Co4Al2CAs (P4mm, tetragonal)
functional: r2SCAN
ρ: 6.79 g/cm³
signed distance to the hull of all other phases (positive above): 346 meV per atom
cohesive energy Ec: 4.55 eV per atom
electronic DOS g(EF): 0.37 per eV per atom

TbCrSi (P-62m, hexagonal)
functional: r2SCAN
ρ: 6.69 g/cm³
signed distance to the hull of all other phases (positive above): 49 meV per atom
electronic DOS g(EF): 0.24 per eV per atom

BaThAl (R-3m, rhombohedral)
functional: r2SCAN+rVV10
ρ: 5.75 g/cm³
signed distance to the hull of all other phases (positive above): 228 meV per atom
cohesive energy Ec: 4.12 eV per atom
electronic DOS g(EF): 0.82 per eV per atom

SbB4As3O16 (I-4, tetragonal)
functional: r2SCAN
ρ: 3.77 g/cm³
signed distance to the hull of all other phases (positive above): 50 meV per atom
cohesive energy Ec: 5.19 eV per atom

BaSO4 (Pnma)
functional: r2SCAN
ρ: 4.45 g/cm³
signed distance to the hull of all other phases (positive above): -156 meV per atom
cohesive energy Ec: 5.15 eV per atom
lab value: density 4.4 g/cm³ (barite, from specific gravity), cohesive energy 2929 kJ/mol (298 K, standard enthalpy of atomisation)

La2Se3 (Pnma, orthorhombic)
functional: r2SCAN+rVV10
ρ: 6.10 g/cm³
signed distance to the hull of all other phases (positive above): -68 meV per atom
cohesive energy Ec: 5.67 eV per atom
lab value: La2Se3 (I-43d): cohesive energy 5.11 eV per atom (heats of formation); La2Se3 (cubic, I-43d): density 6.15 g/cm³ (theoretical density)

MnRuRh2GaSi (P3m1, trigonal)
functional: r2SCAN
ρ: 9.63 g/cm³
signed distance to the hull of all other phases (positive above): 29 meV per atom
cohesive energy Ec: 5.32 eV per atom
electronic DOS g(EF): 0.21 per eV per atom

Nd2NiIn (Cmcm, orthorhombic)
functional: PBEsol
ρ: 7.80 g/cm³
signed distance to the hull of all other phases (positive above): 38 meV per atom
electronic DOS g(EF): 0.93 per eV per atom

Zr2NiGe2PS (P4/nmm, tetragonal)
functional: r2SCAN
ρ: 6.54 g/cm³
signed distance to the hull of all other phases (positive above): 29 meV per atom
cohesive energy Ec: 5.38 eV per atom
electronic DOS g(EF): 0.40 per eV per atom

Pd12Ag6Tl (R-3, rhombohedral)
functional: r2SCAN
ρ: 11.68 g/cm³
signed distance to the hull of all other phases (positive above): 7 meV per atom
cohesive energy Ec: 3.70 eV per atom
electronic DOS g(EF): 0.61 per eV per atom

Na5Ir8B8 (I4/mmm, tetragonal)
functional: r2SCAN+rVV10
ρ: 8.33 g/cm³
cohesive energy Ec: 5.80 eV per atom
electronic DOS g(EF): 0.285 per eV per atom

Rb3NaSrCl6 (R-3c, rhombohedral)
functional: r2SCAN+rVV10
ρ: 2.85 g/cm³
signed distance to the hull of all other phases (positive above): 33 meV per atom
cohesive energy Ec: 3.63 eV per atom

Ca2IrGe3 (P6/mmm, hexagonal)
functional: PBEsol
ρ: 6.32 g/cm³
signed distance to the hull of all other phases (positive above): 83 meV per atom
electronic DOS g(EF): 0.59 per eV per atom

Mn4Ir5Pd3 (P4mm, tetragonal)
functional: r2SCAN
ρ: 14.56 g/cm³
signed distance to the hull of all other phases (positive above): 53 meV per atom
cohesive energy Ec: 5.38 eV per atom
electronic DOS g(EF): 0.72 per eV per atom

Nb3C2S2 (P-3m1)
functional: r2SCAN
ρ: 5.89 g/cm³
signed distance to the hull of all other phases (positive above): 74 meV per atom
cohesive energy Ec: 6.65 eV per atom
electronic DOS g(EF): 0.49 per eV per atom

Cu3VO4 (C2/c, monoclinic)
functional: r2SCAN+U
ρ: 5.53 g/cm³
signed distance to the hull of all other phases (positive above): 36 meV per atom